| crystal | space group | method | density of states within about 0.4 eV of the Fermi level [states/eV per atom] | highest zone-centre vibration of the computed cell [cm⁻¹] |
|---|---|---|---|---|
| PtAg2Au | No. 123 | DFT-PBEsol | 0.354 | 192.9 |